Simulation summary

Q: What does a transistor's simulation (drift-diffusion, with an input set by hand) give for SbSe2 (space group C2/m) (carriers: holes, level: amset, length: 16, thickness: 5, oxide: 1, gates: 2, supply: 0.7, off: -8, permittivity: 11.1) (remark: with a chosen input)?
A: The on-current of the p-type transistor is 1053 μA/μm, the subthreshold swing of the p-type transistor is 68 mV per decade and the drain-induced barrier lowering of the p-type transistor is 46 mV/V.